formula; symmetry; system; theory; γ_avg [J/m2]; average of the principal surface stresses (mean of both faces, tension positive) [N/m]
(0 0 1)-oriented GaCo5Y5 surface; Cmcm, no. 63; outermost layer YCo, subsurface Y and, on the other side, outermost layer YCo, subsurface YCo and Y; DFT (r2SCAN); 1.34; 1.4
Ni9AlB8; Cmcm; (001) surface, ending in Ni2B over Ni and, on the other side, ending in Ni2AlB2 over Ni2B; DFT (r2SCAN); 2.19; 2.8
(11-23)-oriented Ir3ScSi7 surface; R-3c, no. 167; outermost layer Si, subsurface Sc and, on the other side, outermost layer Si, subsurface 2 Si; DFT (r2SCAN); 1.60; 2.5
Sc7BCl12; R3; (21-31) surface, ending in Cl over Cl and Cl and, on the other side, ending in Cl over ScCl; DFT (r2SCAN); 0.43; 0.4
(0 0 1)-oriented Ag2Ca6Sr surface; C2/m, no. 12; outermost layer Sr, subsurface Ca and, on the other side, outermost layer Ca, subsurface Ca and Ag; DFT (r2SCAN); 0.50; 0.3
(1 1 0)-oriented Sn2Mg4Ca surface; P42/mnm, no. 136; outermost layer half a plane of Mg, subsurface Sn and, on the other side, outermost layer half a plane of Mg, subsurface Ca2Sn2; DFT (r2SCAN); 0.74; 0.4
(0 1 1)-oriented Ni2MgCa2 surface; Immm, no. 71; outermost layer Mg, subsurface CaNi and, on the other side, outermost layer CaNi, subsurface CaNi; DFT (r2SCAN); 0.90; 0.6
(0 0 1)-oriented Ni2ThSi2 surface; I4/mmm, no. 139; outermost layer Th, subsurface Si and, on the other side, outermost layer Si, subsurface 2 Ni; DFT (r2SCAN); 1.91; 0.6
(0 0 1)-oriented Ga2TeS2 surface; I41md, no. 109; outermost layer half a plane of Ga, subsurface Te and, on the other side, outermost layer half a plane of Ga, subsurface 2 S; r2SCAN+rVV10; 0.90; -0.2
(0 1 0)-oriented CuNi2Ti surface; Pmmn, no. 59; outermost layer TiCu, subsurface 2 Ni and, on the other side, outermost layer 2 Ni, subsurface TiCu; DFT (r2SCAN); 2.57; 1.6
(10-10)-oriented VNb3Se6 surface; P6322, no. 182; outermost layer Nb2Se4, subsurface Nb2VSe4 and, on the other side, outermost layer Nb2VSe4, subsurface Nb2VSe4; DFT (r2SCAN); 1.36; -0.2
(1 0 0)-oriented ZnCdS2 surface; Pmc21, no. 26; outermost layer ZnS, subsurface CdS and, on the other side, outermost layer CdS, subsurface ZnS; DFT (r2SCAN); 0.44; 0.2
(1 0 0)-oriented AlLa3O surface; Pm-3m, no. 221; outermost layer La2O, subsurface LaAl and, on the other side, outermost layer LaAl, subsurface La2O; r2SCAN+rVV10; 1.05; 1.2
(0 0 1)-oriented Mo5Ta surface; C2/m, no. 12; outermost layer Mo, subsurface Mo, Mo and Ta and, on the other side, outermost layer Mo, subsurface Mo and Ta; DFT (r2SCAN); 3.35; 2.6
(0 0 1)-oriented kesterite SnZnCu2Se4 surface; I-4, no. 82; outermost layer half a plane of Se, subsurface CuZn and, on the other side, outermost layer half a plane of Se, subsurface CuSn; DFT (r2SCAN); 0.75; 0.3
(1 1 1)-oriented Fe2Nb4N surface; Fd-3m, no. 227; outermost layer 3 Fe, subsurface 3 Nb and, on the other side, outermost layer 3 Nb, subsurface NbN3; DFT (r2SCAN); 2.48; 2.8